Calculated properties

formula, case, method, remark, result
the reaction CCN* → C2* + N* on Si-terminated NbSi2(10-12), -, RPBE//rev-vdW-DF2, not checked against measurements; the surface itself rearranges, reaction energy (each species adsorbed separately) -0.11 eV
hydroxyl-terminated hexagonal La₂O₃(0001) with a surface OH density of 10.0 nm⁻², "reaction OH* + MeSO3H → O3SMe* + H2O (surface group's replacement), 1.20 nm² cell", RPBE//r²SCAN+rVV10, not checked against measurements, "reaction energy (from the separated reactants to the separated products, at the best site found) -1.00 eV"
reaction NH3* + F* → NH2* + HF* on Ru(0001) precovered with 5.9 N per nm², 1.02 nm² cell, r²SCAN+rVV10//rev-vdW-DF2, not checked against measurements, reaction energy (each species adsorbed separately) 0.75 eV
the reaction CHCHCC(C)O* + O* → CCHCC(C)O* + OH* on Ir(211), -, optB88-vdW//rev-vdW-DF2, not checked against measurements, reaction energy (each species adsorbed separately) 0.39 eV
"alpha-cristobalite SiO₂ (101) surface, single silanol coverage 4.9 /nm²", "reaction O-Hf(NEt2)3* → O-Hf(NEt2)(NEtCHMe)* + HNEt2 (hydrogen transfer between ligands; following O-H* + Hf(NEt2)4 → O-Hf(NEt2)3* + HNEt2; the grafted Hf is bonded to one O and one OH of the surface), 1.63 nm² cell", rev-vdW-DF2//r²SCAN+rVV10, not checked against measurements; other bonds change too, "reaction energy (to the separated products) 1.77 eV; reaction energy (to the adsorbed products, before desorption) 0.75 eV; desorption energy of the gaseous product 1.02 eV"
Ge(110) with H termination away from the reaction site, "reaction CH3* + H* → CH4(g) (recombinative desorption) at two bonded surface atoms (Ge-CH3 and Ge-H), 1.36 nm² cell", r²SCAN+rVV10, not checked against measurements; the surface rearranged as it relaxed, "reaction energy (to the separated products) 0.99 eV; reaction energy (to the adsorbed products, before desorption) 0.82 eV; desorption energy of the gaseous product 0.16 eV"
the reaction MoOBr2* → MoBr2* + O* on Mo(111), -, rev-vdW-DF2, this method puts whole depositions too far uphill, reaction energy (each species adsorbed separately) -0.05 eV
β-Si₃N₄(0001) surface terminated with 6.0 OH nm⁻² and 6.0 NH nm⁻², "reaction O-H* + HfCp(OMe)3 → O-Hf(C5H5)(OMe)2* + MeOH (HfCp(OMe)3 = (cyclopentadienyl)trimethoxohafnium), 1.50 nm² cell", optB88-vdW//r²SCAN+rVV10, not checked against measurements; the slab has a lower form, reaction energy (from the separated reactants to the adsorbed products) -1.73 eV; reaction energy (from the separated reactants to the separated products) -1.04 eV; desorption energy of the gaseous product 0.69 eV
the reaction CuI* → Cu* + I* on Al-terminated θ-CuAl2(001) precovered with 10.9 Al per nm², 1.46 nm² cell, r²SCAN+rVV10//rev-vdW-DF2, this method puts whole depositions too far uphill; an adsorbed state may be short-lived; it may split as it lands, reaction energy (each species adsorbed separately) -0.50 eV
otherwise H-covered 2×1 Si(001) under an in-plane strain of −3.0%, "reaction Cl* + H* → HCl(g) (recombinative desorption) at neighbouring atoms of two dimers in one row (Si-Cl and Si-H), 2.22 nm² cell", HSE06-D3(BJ)//r²SCAN+rVV10, "not checked against measurements; a state with two lone dangling bonds may have a lower, spin-polarized form", "reaction energy (to the separated products) 3.20 eV; reaction energy (to the adsorbed products, before desorption) 3.01 eV; desorption energy of the gaseous product 0.19 eV"
amorphous Al₂O₃ with 7.2 OH/nm², "reaction OH* + Hhfac → hfac* + H2O (Hhfac = hexafluoroacetylacetone (enol)), 1.11 nm² cell", optB88-vdW//r²SCAN+rVV10, not checked against measurements; one patch of a glass that a learned potential made; the slab has a lower form, reaction energy (from the separated reactants to the adsorbed products) -1.43 eV; reaction energy (from the separated reactants to the separated products) -0.07 eV; desorption energy of the gaseous product 1.35 eV
reaction Zn(C2H5)(dmap)* → Zn(dmap)* + C2H5* on Cu(111), dmap: 1-dimethylamino-2-propoxide, rev-vdW-DF2, this method puts whole depositions too far uphill, reaction energy (each species adsorbed separately) 0.06 eV